Simulation summary

Q: What does MACE-MPA-0 (machine-learned potential) give for NiAuAg2 in R3m?
A: The c44 is 27.37 GPa, the Poisson's ratio (Hill) is 0.363, the polycrystalline longitudinal sound velocity is 3.499 km/s, the vt (polycrystal) is 1.623 km/s and the Debye temperature derived from elastic moduli is 214.4 K.

Task: estimate the PBEsol result for AgGa2S3I in Cm (remark: doubtful).
Answer: ε∞ (isotropic average) 6.620 and zero-frequency electronic refractive index (directional average) 2.573

Q: What does HSE06+BSE give for Zr2GeSnO8 in I-4?
A: The EB of the lowest-lying direct exciton is 0.576 eV, the spectral position of the lowest-energy bright exciton is 4.921 eV and the index of refraction n at a wavelength of 589 nm accounting for electron-hole attraction is 2.223.

Task: estimate the PBEsol result for Hf2SnTiO8 in Cmm2.
Answer: effective mass of electrons 0.91 m0

Q: What does SCAN give for AgNiP in P4/nmm?
A: The average volume per atom is 14.1 Å³/atom.

Q: What does HISS give for NiAs-type SnCu?
A: The calculated bandgap is 0.00 eV.

Q: What does SevenNet-0 (machine-learned potential) give for Li2BiSbSe4 in P2/m?
A: The ΔHf is -0.69 eV per atom.

Task: estimate the HSE06 result for Sc2Sn in P6_3/mmc (lattice parameters set to Ti2Sn values).
Answer: D(E) averaged from about 0.2 eV below to about 0.2 eV above EF 0.863 states/eV per atom